Computed values

Calculations on PtCu4Al2 (R-3m) with r²SCAN, from the optical spectrum yield an ω_p,intra of 7.78 eV.
Calculations on CaSn2 (Cmcm) with r²SCAN, from the optical spectrum yield an ω_p,intra of 6.04 eV.
With r²SCAN, from the optical spectrum, we obtain for NaCa4Pb13Sb2 (P4/m) an ω_p,intra of 4.22 eV.
With r²SCAN+rVV10, from the optical spectrum, we obtain for Li2SnBi (P4/mmm) an ω_p,intra of 7.42 eV.
Calculations on Nb5Pd4As4 (I4/m) with r²SCAN, from the optical spectrum yield an ω_p,intra of 2.42 eV.
With r²SCAN, from the optical spectrum, we obtain for LiCuS4 (Pna21) an ω_p,intra of 3.08 eV.
Calculations on Cs2PtSn2 (Cmmm) with r²SCAN+rVV10, from the optical spectrum yield an ω_p,intra of 2.41 eV.
With r²SCAN, from the optical spectrum, we obtain for MgAlB4 (P6/mmm) an ω_p,intra of 6.29 eV.